SCAN gives TlSe-type GaInTe<sub>2</sub> (remark: doubtful: it includes the strain energy of another functional's geometry) a ΔE<sub>f</sub> of -0.28 eV per atom.
PBE+D3+SOC predicts that ZnCdMg<sub>2</sub>S<sub>4</sub> [Pm] (remark: doubtful: it includes the strain energy of another functional's geometry) has a ΔE<sub>f</sub> of -1.22 eV per atom.
DFT (PBE) gives Li2TaNbS6 [Pmc21] a ΔE<sub>f</sub> of -1.04 eV per atom.
PET-OMAD-S (machine-learned potential) gives a 2D sheet of indium(III) telluride a ΔE<sub>f</sub> of -0.22 eV per atom.